First-principles data

At the HSE06 on r2SCAN geometries level, an O atom (bonded to 1 In and 3 Zn; to 1 Ga and 2 Zn without the defect; 2.50 Å from the defect) at interstitial H (charge -1; as H on metal; nearest metals Ga at 1.6 Å, Zn at 1.8 Å, Zn at 2.9 Å, Ga at 3.1 Å and Zn at 3.5 Å) in a-InGaZnO4 (remark: such values missed their lab check; a learned potential made the glass; usually not the lowest form at this charge; includes a lasting rearrangement of the glass; the sign means little, as η is near 1) shows a quadrupole coupling C_Q of ¹⁷O of -2.92 MHz.